Computed values

bond scission in SiH2Cl* yielding SiHCl* + H* on Si-terminated TiSi(210) (axes chosen so that b < c < a) by harmonic transition-state theory on r2SCAN+rVV10//rev-vdW-DF2 (remark: the same calculation in rev-vdW-DF2 missed its lab check on barriers) → log10 of the rate constant of the forward reaction in s⁻¹ at 200 °C 10.4, log10 of the rate constant of the forward reaction in s⁻¹ at 300 °C 10.9, log10 of the rate constant of the forward reaction in s⁻¹ at 400 °C 11.3, log10(k_rev/s⁻¹) at 300 °C, per site at unit coverages 11.5
N2H4 adsorbed on Ru(0001) precovered with 0.6 cymene per nm², 1.59 nm² cell, cymene: p-cymene by rev-vdW-DF2 (remark: this method missed its lab check on clean surfaces; the clean surface's cell may differ in width) → weakening of adsorption relative to the clean surface (positive if weaker) 0.27 eV
α-cristobalite SiO2(101) with a single-silanol density of 4.9 × 10^14 cm⁻², etch step H(g) → H (on its neighbour O), with none of the surface's bonds parted (the first reaction of H• near the Si-O back bond of (*O)2(*S)SiF; S in place of one of the site's O neighbours), periodic surface cell, 1.63 nm² in area by rev-vdW-DF2//r2SCAN+rVV10 (remark: not checked against measurements) → adsorption energy E_ads prior to reaction, with negative values for exothermic adsorption -0.08 eV, reaction energy referenced to the separated reactants 0.52 eV
the reaction MoO2Cl2* + Si* → MoO2Cl* + SiCl* on Si-terminated tetragonal MoSi2(112) by RPBE//rev-vdW-DF2 (remark: the surface itself rearranges) → activation barrier from reactants adsorbed at infinite separation 0.55 eV
non-crystalline In-Ga oxide of metal composition In:Ga = 1:5, nearest metal to an H on metal at an O vacancy holding one H (charge +1) by r2SCAN meta-GGA (remark: such values missed their lab check; a learned potential made the glass; some sites include a lasting rearrangement of the glass) → ⁷¹Ga nuclear quadrupole coupling constant C_Q (mean absolute value, 6 sites with Ga in that position) 20.1 MHz, lowest absolute value of e²qQ/h (C_Q) for ⁷¹Ga among 6 such sites occupied by gallium 9.6 MHz, maximum magnitude of C_Q(⁷¹Ga) over 6 such Ga sites 36.4 MHz, standard deviation (1σ) of the magnitude of the ⁷¹Ga quadrupolar coupling constant C_Q over 6 sites where that atom is Ga 9.0 MHz, size of the quadrupole coupling C_Q of ⁷¹Ga (mean over the 3 sites where it's bonded to 3 O and 1 H) 25.8 MHz, size of the quadrupole coupling C_Q of ⁷¹Ga (mean over the 3 sites where it's bonded to 4 O and 1 H) 14.4 MHz
InGaZnO4 with an amorphous structure, O atom (neighbours Ga at 1.89 Å (which has 5 O), Zn at 2.11 Å (4 O), In at 2.18 Å (6 O), In at 2.20 Å (6 O)), sample 4, generated by quenching, no defect introduced by HSE06 ΔSCF on r2SCAN geometries (remark: not checked against measurements; a learned potential made the glass) → O 1s BE shift vs. mean O BE of the defect-free film -0.39 eV
YF3(010), reaction YI* + 2 F* → Y vacancy + YF2I(g) at a top Y atom (originally bonded to 8 F), periodic surface cell, 1.66 nm² in area by ωB97M-V//r2SCAN+rVV10 (remark: not checked against measurements) → E_des of the etch product 6.55 eV
Si(110) slab with a single H atom adsorbed on every top-layer atom, band of the symmetric C-H stretch of CH3 bonded to Si (3 modes per cell) at the reacting site after the step Si-H* + SiMe3(NMe2) → Si-SiMe3* + HNMe2, computational cell 1.3 nm² in area by rev-vdW-DF2 (remark: not checked against measurements; the product may have lower forms) → surface-normal component of the infrared intensity per cell 12 km/mol
S substituting for W at the coincidence interface of tetragonal WSi2(110) with Ti-terminated TiN(111), 0.71 nm² of interface per solute atom, surface cell ratio 4:9, relative rotation 0.2°, residual TiN strain 1.2% / 0.4% by RPBE (remark: the same calculation in r2SCAN missed its lab check; an idealized interface, with no sites tried inside the TiN; the conductor would break within itself first) → Δ(2γ_int) per solute atom in the Rice-Wang model, solute on the TiN fracture surface (negative = embrittling) -4.11 eV
reaction Al(C2H5)* → Al* + C2H5* on Al-terminated θ-CuAl2(001) by RPBE//rev-vdW-DF2 → energy barrier for the surface reaction from the adsorbed initial state 0.45 eV
an O vacancy near the interface of amorphous ZrO2 on amorphous SiO2, 0.3 Å into the amorphous ZrO2 from interface 1, at a site bonded to 1 Si + 1 Zr by HSE06 hybrid DFT (remark: one site in one model; shallow levels aren't counted; a lower structure may be missing) → most stable defect charge state with the Fermi energy at the amorphous ZrO2 valence-band edge 2 e, stable charge q with the Fermi energy at the amorphous ZrO2 conduction-band edge 0.00 e
clean Co(0001) surface, Cl atom (in Cl4Mo; bonded to Mo, and to Co of the surface; one of 2 alike) of reacted MoCl5 (split into Cl4Mo (on Co) and Cl (on Co)), adsorbate coverage of 1.19 per nm² by r2SCAN ΔSCF on r2SCAN+rVV10 geometries (remark: its lab check passed, but had no case like this; other products may be lower) → Cl 2p3/2 binding energy (referenced to the Fermi level, calibrated to one measured line) 198.25 eV